Simulation summary

amorphous Be0.8Hf0.2O1.2 gate dielectric on GaN by r2SCAN with hybrid band edges (remark: a learned potential made the glass) -> valence-band offset ΔEv (barrier for holes) 1.647 eV